Simulation summary

* Sr2TaMoO6 (space group #225): r2SCAN+U net spin moment 0.00 μB per atom
* Na2CdSnS4 (space group #82): HSEsol net spin moment 0.00 μB per atom
* Sr3AsN (space group #62): HSEsol net spin moment 0.00 μB per atom
* BaCa2F6 (space group C2/c): r²SCAN net spin moment 0.00 μB per atom
* HoSnBi (space group Cmcm): r2SCAN+rVV10 (remark: 4f moments left out) net spin moment 0.00 μB per atom
* Nb2Mo2O11 (space group #44): r²SCAN net spin moment 0.00 μB per atom
* NaLa2PS2 (space group P-3m1): r²SCAN net spin moment 0.00 μB per atom
* LiSr2F4 (space group #164): r²SCAN net spin moment 0.00 μB per atom
* KGdF4 (space group #123): r²SCAN net spin moment 1.17 μB per atom
* HgCo3O6 (space group #12): r2SCAN+U net spin moment 0.00 μB per atom
* CsLuTe2 (space group #194): r²SCAN net spin moment 0.00 μB per atom
* RbGa3S5 (space group #24): PBE net spin moment 0.00 μB per atom
* sodium yttrium tetrafluoride (space group #141): r²SCAN net spin moment 0.00 μB per atom
* AsS3 (space group #168): vdW-DF-cx net spin moment 0.00 μB per atom
* EuSO4 (space group I41/a): r²SCAN net spin moment 1.17 μB per atom
* BaCaMo2O8 (space group #13): HSE06 net spin moment 0.00 μB per atom
* actinium oxide iodide (space group #129): rev-vdW-DF2 net spin moment 0.00 μB per atom
* Li2ScTl (space group F-43m): r²SCAN net spin moment 0.00 μB per atom
* CsNi3Sn5 (space group #99): r²SCAN net spin moment 0.00 μB per atom
* Hf3Co8Ni12B6 (space group #225): r²SCAN (remark: the magnetic order is undecided) net spin moment 0.27 μB per atom
* Fe2OF4 (space group #121): r2SCAN+U net spin moment 0.00 μB per atom
* Bi4As4Te3 (space group #166): r2SCAN+rVV10 net spin moment 0.00 μB per atom
* BaAl2S4 (space group Cccm): PBE net spin moment 0.00 μB per atom
* K2NiCl2F2 (space group #139): r²SCAN net spin moment 0.00 μB per atom
* ZnIn2I4 (space group #4): r2SCAN+rVV10 net spin moment 0.00 μB per atom
* orthorhombic perovskite lutetium cobalt oxide: PBEsol net spin moment 0.00 μB per atom
* CuMnGaSe3 (space group #8): r²SCAN net spin moment 0.00 μB per atom
* ferric orthophosphate (space group #9): r2SCAN+U net spin moment 0.00 μB per atom
* RhPdBi4 (space group Cm): r²SCAN net spin moment 0.00 μB per atom
* LiSc2Al3 (space group #166): PBE net spin moment 0.00 μB per atom
* CsScO2 (space group #194): HSE06 net spin moment 0.00 μB per atom
* Li2MnH4 (space group Fd-3m): r²SCAN net spin moment 0.00 μB per atom